| compound | symmetry | theory | result |
|---|---|---|---|
| La6AlGe2 | Immm | r2SCAN meta-GGA | plasma energy ħω_p 1.51 eV; square root of the mean-square Fermi velocity 2.15 ×10⁵ m/s; product of electrical resistivity ρ and carrier mean free path λ 50.9 ×10⁻¹⁶ Ω m²; ħω_p,min 1.10 eV; largest principal plasma frequency 1.89 eV; ρλ product along the best axis 35.5 ×10⁻¹⁶ Ω m² |
| In3SeS3 | I-43m | r2SCAN meta-GGA | plasma energy ħω_p 3.01 eV; square root of the mean-square Fermi velocity 5.66 ×10⁵ m/s; product of electrical resistivity ρ and carrier mean free path λ 32.4 ×10⁻¹⁶ Ω m² |